First-principles data

formula	space group	system	theory	result
CaSi/Si(110), with interfacial As	-	-	r2SCAN	interface energy E<sub>int</sub> 0.352 J/m²
PtGe<sub>2</sub>/Si(001)	-	-	r2SCAN with HSE06 band edges	electron injection barrier 0.720 eV; hole injection barrier 0.399 eV
cubic intermetallic V<sub>2</sub>MnFe	Fm-3m	NM calculation	r2SCAN	E<sub>form</sub> 0.0 eV/atom
cubic PbTe(100)/cubic In<sub>2</sub>O<sub>3</sub>(100) heterointerface	-	-	r2SCAN+rVV10 with HSE06 band edges	band offset VBM(PbTe) − VBM(In<sub>2</sub>O<sub>3</sub>) 2.66 eV; band offset CBM(PbTe) − CBM(In<sub>2</sub>O<sub>3</sub>) 0.447 eV